First-principles data

PBEsol gives a freestanding sheet of molybdenum diselenide a nearest-neighbor distance averaged over all atoms of 2.524 Å, a thickness between the outermost atoms of 3.727 Å, a lattice constant a of 3.226 Å, a unit cell dimension b of 5.891 Å and an average nearest-neighbor distance at the 3-coordinate Se site of 2.549 Å.
PET-OMat-S (machine-learned potential) predicts that TaNbN2 in Imm2 (+1.6% biaxial strain in the (001) plane) has an average volume per atom of 11.3 A^3/atom.
PBEsol predicts that Zr2N2O in I4/mmm has a Hill-averaged shear modulus GH of 38.80 GPa, an E_Hill of 107.5 GPa, a highest Γ-point phonon frequency of the simulation cell of 815.4 cm⁻¹, a polycrystalline Poisson's ratio ν (Hill average) of 0.386, a vL (polycrystal) of 6.968 km s⁻¹ and a vt (polycrystal) of 3.007 km s⁻¹.
PBE gives ordered Cs0.8Rb0.2F in C2/m an average volume per atom of 27.6 A^3/atom.
PBE predicts that KNaCl2 in P-3m1 (+0.75% biaxial strain in the (0001) plane) has a lattice constant a of 4.195 Å, a cell length c of 7.297 Å, a D_calc of 1.986 g/cm³, a nearest-neighbor distance averaged over all atoms of 2.979 Å, a shortest K–X distance (X in the first shell) of 3.151 Å and a longest K–neighbour distance in the first coordination sphere of 3.151 Å. As measured, unstrained Na0.5K0.5Cl (alloy, Fm-3m) has a density of 2.0538 g/cm³ (X-ray density from lattice constant).
PBE predicts that Bi4Sn in I4/mmm has a D_calc of 10.14 g/cm³, a nearest-neighbor distance averaged over all atoms of 3.364 Å, a lattice constant a of 4.224 Å, a cell length c of 17.53 Å and an average nearest-neighbor distance at the 8-coordinate Sn site of 3.413 Å.
rev-vdW-DF2 gives CrFeCl4 in Cm an average volume per atom of 21.0 A^3/atom.
optB88-vdW predicts that Ta6AlSiC4 in P-6m2 has a computed bandgap of 0.00 eV.
PBE predicts that ordered VW0.5Mo0.5Te4 in P-6m2 has a magnetic moment of 0.15 μB per atom.
PBE predicts that beta-AgMgSb in P4/nmm has a D_calc of 6.177 g/cm³, a nearest-neighbor distance averaged over all atoms of 2.948 Å, a lattice constant a of 4.426 Å, a cell length c of 6.970 Å and an average nearest-neighbor distance at the 9-coordinate Ag site of 3.043 Å.
LDA predicts that Ga2AlPAs2 in P3m1 (+1.5% biaxial strain in the (11-20) plane, other dimensions held) has a computed min. direct gap of 0.773 eV.
PBEsol gives MnMoN2 in P-6m2 (+1% biaxial strain in the (11-20) plane) a magnetic moment of 0.00 μB per atom.